Calculated properties

CsTlSe2 [I4/mcm] / r2SCAN meta-GGA / reciprocal of the direction-averaged inverse hole effective mass 0.660 m₀ / polycrystalline shear modulus in the Voigt-Reuss-Hill approximation 10.56 GPa / Young's modulus (Voigt–Reuss–Hill average) 26.80 GPa / C11 32.85 GPa / C12 9.53 GPa / C13 7.57 GPa
Mg2SeI2 [R-3m], sheet, 2 layers / rMS-RPBEl / reciprocal of the direction-averaged inverse hole effective mass 0.537 m₀
K2Sc2TeSeS2 [Cm] / DFT (PBEsol) / reciprocal of the direction-averaged inverse hole effective mass 0.338 m₀ / polycrystalline shear modulus in the Voigt-Reuss-Hill approximation 25.69 GPa / Young's modulus (Voigt–Reuss–Hill average) 63.94 GPa / maximum phonon frequency at Γ (simulation cell) 295.2 cm⁻¹ / mixing enthalpy with respect to C2/m KScTeS and C2/m KScSeS 4.809 meV per atom / ν (Hill average) 0.244
BiTe2 [C2/m], two-dimensional structure, number of layers: 3 / r2SCAN+rVV10 / reciprocal of the direction-averaged inverse hole effective mass 0.149 m₀
MgPbBr4 [P2/m] / DFT-LDA / reciprocal of the direction-averaged inverse hole effective mass 0.984 m₀
Al2Si2P3Br3 [P31m] / DFT-LDA / reciprocal of the direction-averaged inverse hole effective mass 1.337 m₀
Ag4AlGa3Se8 [P1] / r2SCAN meta-GGA / reciprocal of the direction-averaged inverse hole effective mass 0.340 m₀ / mixing enthalpy with respect to Pna21 AgAlSe2 and Pna21 AgGaSe2 0.711 meV per atom
Sr2Ca2Bi2S [Fmmm] / DFT (PBEsol) / reciprocal of the direction-averaged inverse hole effective mass 0.193 m₀
CaIn2S4 (calcium indium sulfide) [I422] / DFT (PBEsol) / reciprocal of the direction-averaged inverse hole effective mass 0.714 m₀
Cs3RbKNaAs2 [P3m1] / r2SCAN meta-GGA (remark: doubtful) / reciprocal of the direction-averaged inverse hole effective mass 2.452 m₀
K4Li3AgSe4 [I-42m] / vdW-DF (remark: doubtful) / reciprocal of the direction-averaged inverse hole effective mass 0.772 m₀
Rb2CaZn2S4 [C2/m] / DFT (PBEsol) (remark: doubtful) / reciprocal of the direction-averaged inverse hole effective mass 0.944 m₀